{"compound": "SnS2 (stannic sulfide)", "space_group": "Pnnm", "method": "MS1", "calculated electronic band gap [eV]": 0.48, "observed": "SnS2 (P-3m1): band gap = 2.28 eV (single crystal, 300 K, indirect, XPS and IPES)"}
{"compound": "As2NiSrV", "space_group": "I-4m2", "method": "DFT-HSE06", "calculated electronic band gap [eV]": 0.00}
{"compound": "As3MoTaW", "space_group": "R3", "method": "DFT (LDA)", "calculated electronic band gap [eV]": 0.00}
{"compound": "Sc2CaSnO6", "space_group": "R3", "method": "HISS+SOC", "calculated electronic band gap [eV]": 6.27}
{"compound": "PbSSe", "space_group": "Ima2", "method": "ωB97X", "calculated electronic band gap [eV]": 4.55}
{"compound": "IrKS2", "space_group": "R3m", "method": "GW (G0W0 from r²SCAN)", "calculated electronic band gap [eV]": 2.12}
{"compound": "ordered Rb0.5K0.5AuSe0.5S0.5", "space_group": "Amm2", "method": "TPSSh", "calculated electronic band gap [eV]": 2.65}
{"compound": "HfO8P2Sr", "space_group": "C2/m", "method": "PBEsol+U", "calculated electronic band gap [eV]": 4.71}
{"compound": "MnNi", "space_group": "Pmma", "system": "constrained to the MnPt lattice", "method": "DFT-HSE06", "calculated electronic band gap [eV]": 0.00, "observed": "unstrained MnNi (L1_0, P4/mmm): band gap = 0 eV (a metal, no gap)"}
{"compound": "Rb2PbCl6 (rubidium hexachloroplumbate(IV))", "space_group": "Fm-3m", "method": "r²SCAN+SOC", "calculated electronic band gap [eV]": 1.60}
{"compound": "B2FeMn3", "space_group": "Fmm2", "system": "(001) biaxial strain, ε = +1%", "method": "rMS-RPBEl", "calculated electronic band gap [eV]": 0.00}
{"compound": "Co4CuNb3", "space_group": "I4/mmm", "method": "DFT-r2SCAN", "calculated electronic band gap [eV]": 0.00}